[transition-state theory on optB88-vdW//r²SCAN+rVV10] amorphous HfO2 film surface with an areal OH density of 6.7/nm², (cyclopentadienyl)tris(dimethylamido)hafnium adsorbed, 1.19 nm² supercell, gas pressure 10 Pa (remark: not checked against measurements; includes a rearrangement of the surface; one patch of a glass that a learned potential made): log10 of the equilibrium fractional coverage by the intact molecule at 250 °C, ignoring reactions = -3.5
[transition-state theory on ωB97M-V//r²SCAN+rVV10] β-Si3N4(0001) slab carrying 6.0 OH and 6.0 NH surface groups per nm², bis(acetylacetonato)dioxomolybdenum adsorbed, 1.50 nm² supercell, gas pressure 10 Pa (remark: not checked against measurements; the slab has a lower form): log10 of the equilibrium fractional coverage by the intact molecule at 250 °C, ignoring reactions = -3.0
[transition-state theory on optB88-vdW//r²SCAN+rVV10] bare W(110), tris(cyclopentadienyl)lanthanum adsorbed, 1.13 nm² cell, gas at 10 Pa (remark: not checked against measurements; crowded by its periodic images; the adsorbed molecule has a nearly broken bond): log10 of the equilibrium fractional coverage by the intact molecule at 250 °C, ignoring reactions = 0.0
[transition-state theory on optB88-vdW//r²SCAN+rVV10] Ru (0001), bare, tris(dimethylamino)silane adsorbed on a full inhibitor layer of (dimethylamino)trimethylsilane (bound by SiMe3(NMe2) → SiC5H14N* + ½ H2; 1.9 per nm²), 1.57 nm² supercell, gas pressure 10 Pa (remark: not checked against measurements; with estimated vibrations): log10 of the equilibrium fractional coverage by the intact molecule at 250 °C, ignoring reactions = -8.3